With r2SCAN+rVV10, we obtain for trigonal cesium bismuth bromide a main component V$_{zz}$ of the EFG tensor at Bi of -2.78 ×10²¹ V/m², an electric field gradient asymmetry η at the bismuth nucleus of 0.00, an unsigned quadrupole coupling constant (QCC) of Bi of 28.4 MHz and a highest pure quadrupole resonance frequency of bismuth of 4.73 MHz.
Calculations on CaYSn$_2$ (Amm2) with DFT (r2SCAN) (remark: metallic, and in good metals electrons carry most of the heat) yield an electronic contribution to the thermal conductivity at 300 K (Wiedemann–Franz law) of 15 W m-1 K-1, a ratio of bulk modulus to shear modulus of 1.69, a longitudinal wave speed c$_L$ of 4.32 km/s, a transverse sound velocity of 2.48 km/s, a Debye-averaged speed of sound of 2.76 km/s, a Debye temperature θ$_D$ of 268 K and a κ$_{ph}$,min of 0.55 W m-1 K-1.
With DFT (r2SCAN), we obtain for Ti$_3$C (Immm) a density of electronic states at ε$_F$ of 0.90 per eV per atom.
Calculations on CoNi12Ga3 (P4/mmm) with DFT (r2SCAN) yield a heat of formation of -0.21 eV per atom.
Calculations on monoclinic chromium triiodide with r2SCAN+U+rVV10 yield a Cr 3d orbital occupancy per atom of 4.7, an occupied Cr 3d band center relative to the valence band maximum of -2.51 eV, an I 5p orbital occupancy per atom of 5.2 and an occupied I 5p band center relative to the valence band maximum of -2.12 eV.
With DFT (r2SCAN), we obtain for CaTiF6 (C2/m) a m$_h$* along b of 4.6 m_e, an effective hole mass along the crystallographic c axis of 4.8 m_e and a m$_h$* normal to the bc plane of 31 m_e.
With DFT (r2SCAN), we obtain for Au$_7$Sn$_2$Ge$_2$ (C2/m) a density of electronic states at ε$_F$ of 0.37 per eV per atom.
Calculations on TlHoTe$_2$ (R$\bar{3}$m) with r2SCAN+rVV10 (remark: 4f levels left out) yield a pressure coefficient of the band gap dE_g/dP of -147 meV/GPa, a calculated band gap volume deformation potential of 5.42 eV, a calculated rate of change of the minimum vertical gap with the natural logarithm of volume of 3.85 eV and a bulk modulus under hydrostatic loading of 36.9 GPa.